[r2SCAN+rVV10] Na2Zn3(SeO3)4·2H2O (space group #15): E_f = -1.28 eV per atom
[DFT (r2SCAN)] Cs2Hg3CdF12 (space group #166): E_f = -1.91 eV per atom
[DFT (r2SCAN)] NbIrP (space group #189): E_f = -0.83 eV per atom
[DFT (r2SCAN)] Tm2OsB6 (space group Pbam): E_f = -0.79 eV per atom